DFT results

orthorhombic Cr$_2$Co$_2$AlGa (#38), superlattice with 1/1 periodicity by OFR2 -> magnetic moment 0.07 μ_B/atom
γ-TiAl (P4/mmm) by PET-OMat-S (machine-learned potential) -> arithmetic mean of the Voigt and Reuss shear moduli 62.18 GPa, E$_{Hill}$ 157.0 GPa, elastic stiffness constant C$_{11}$ 181.2 GPa, elastic stiffness constant C$_{12}$ 62.26 GPa, elastic stiffness constant C$_{13}$ 90.26 GPa, elastic stiffness constant C$_{33}$ 144.7 GPa; vs experiment: TiAl (γ, P4/mmm): shear modulus = 70.1 GPa, Young's modulus = 170 GPa (approximate value)
L12 Ag$_3$In by SG4 -> DOS near E$_F$ (about ±0.4 eV) 0.293 states/eV per atom
rhombohedral Sc$_2$TeS (#160) by DFT-LDA -> DOS near E$_F$ (about ±0.4 eV) 0.387 states/eV per atom